Calculated properties

Calculations on an O2_i molecule in a-In-Ga-Zn-O at an In:Ga:Zn atomic ratio of 3:1:2 (adjacent to a void, where the charge 0 state is a triplet O2 molecule with no metal bound to either O, Fermi energy at the conduction band edge, relative to gaseous O2) with HSE06 (relaxed in HSE06) (remark: a learned potential made the glass; not checked against measurements, and a related check on crystals missed; without dispersion; one site in one model) yield a charged-state formation energy (q = 0) of 0.17 eV and a charged-state formation energy (q = -1) of 0.22 eV.
Calculations on CH3CCH2 adsorbed on Al-terminated θ-CuAl2(001) with r²SCAN+rVV10//rev-vdW-DF2 (remark: the same calculation in rev-vdW-DF2 missed its lab check) yield a ΔEf [CH4(g)/H2(g) reference] of 2.23 eV.
Calculations on F_O in amorphous In-Ga-Zn-O (In:Ga:Zn = 1:3:6) (O site with nearest neighbors before doping at 1.87 and 1.92 Å (Ga), 2.02 Å (Zn) and 2.42 Å (In), EC − EF = 0, energies referred to ½F2 and ½O2) with DD-PBE0 (remark: a learned potential made the glass; not checked against measurements; one site in one model; may include the glass's own relaxation; the ion has left its site, so it's more like an interstitial near a neutral vacancy) yield a charged-state formation energy (q = -1) of 0.20 eV.
Calculations on CH2N adsorbed on the N/Ti-terminated TiN(100) surface with r²SCAN+rVV10//rev-vdW-DF2 (remark: the same calculation in rev-vdW-DF2 missed its lab check) yield a ΔE_form with CH4, NH3 and H2 gases as the energy reference of 1.96 eV.
With optB88-vdW//rev-vdW-DF2, we obtain for B2 on the (321) surface of molybdenum (remark: the same calculation in rev-vdW-DF2 missed its lab check) a ΔEf [BH3(g)/H2(g) reference] of -2.50 eV.
Calculations on an O vacancy in amorphous InGaZnO4 of low density (5.24 g/cm³) (mean over 3 sites with 2 In + 2 Zn around the O site, Fermi level at the conduction band minimum, against ½O2) with DFT-HSE06 (remark: a learned potential made the glass; not checked against measurements) yield a charged-state formation energy (q = 0) of 3.38 eV.
With RPBE//rev-vdW-DF2, we obtain for PO adsorbed on Al-terminated γ-TiAl(110) (remark: the same calculation in rev-vdW-DF2 missed its lab check) a ΔE_form with H2O, PH3 and H2 gases as the energy reference of -0.67 eV.
With r²SCAN+rVV10//rev-vdW-DF2, we obtain for Ir(Me-amd)(CO) adsorbed on Si-terminated IrSi(011) (axes b < a < c) (Me-amd: N,N'-dimethylacetamidinate) (remark: the same calculation in rev-vdW-DF2 missed its lab check) a formation energy relative to Ir(s), CH4(g), NH3(g), H2O(g) and H2(g) of 4.48 eV.
With RPBE//rev-vdW-DF2, we obtain for MoO(NH)(OH)Cl(ads) on β-Mo2N(001) (Mo/N-term.) (remark: the same calculation in rev-vdW-DF2 missed its lab check) a formation energy relative to Mo(s), HCl(g), NH3(g), H2O(g) and H2(g) of -3.10 eV.
Calculations on cyclic C(CH3)N(CH3)SiHN(CH3) adsorbed on the Ir(111) surface with optB88-vdW//rev-vdW-DF2 (remark: the same calculation in rev-vdW-DF2 missed its lab check) yield a formation energy relative to CH4(g), NH3(g), SiH4(g) and H2(g) of 0.81 eV.
Calculations on CH2C(O)CHC(CH2)O adsorbed on Rh(111) precovered with 6.0 CO per nm² (1.01 nm² cell) with optB88-vdW//rev-vdW-DF2 (remark: the same calculation in rev-vdW-DF2 missed its lab check on clean surfaces) yield a ΔE_form with CH4, H2O and H2 gases as the energy reference of 4.68 eV and a ΔE_ads relative to the clean surface (positive = weaker adsorption) of 0.29 eV.
With rev-vdW-DF2, we obtain for CH3C(CH)CH2 on the (10-15) surface of ruthenium (remark: this method missed its lab check) a ΔEf [CH4(g)/H2(g) reference] of 2.23 eV.
With RPBE//rev-vdW-DF2, we obtain for CH3CH2CH2 adsorbed on Co/Si-terminated CoSi(100) (remark: the same calculation in rev-vdW-DF2 missed its lab check) a ΔEf [CH4(g)/H2(g) reference] of 2.30 eV.
With rev-vdW-DF2, we obtain for CHCHCCHC adsorbed on Co(0001) (remark: this method missed its lab check) a ΔEf [CH4(g)/H2(g) reference] of 5.50 eV.
Calculations on adsorbed CHOH on Si-terminated NiSi2(111) with RPBE//rev-vdW-DF2 (remark: the same calculation in rev-vdW-DF2 missed its lab check) yield a ΔE_form with CH4, H2O and H2 gases as the energy reference of 2.52 eV.
Calculations on SiH3 adsorbed on Ni-terminated δ-Ni2Si(100) (axes b < a < c) precovered with 1.9 (EtCp) per nm² (supercell area of 1.57 nm²) with r²SCAN+rVV10//rev-vdW-DF2 (remark: the same calculation in rev-vdW-DF2 missed its lab check on clean surfaces) yield a ΔEf [SiH4(g)/H2(g) reference] of -1.31 eV.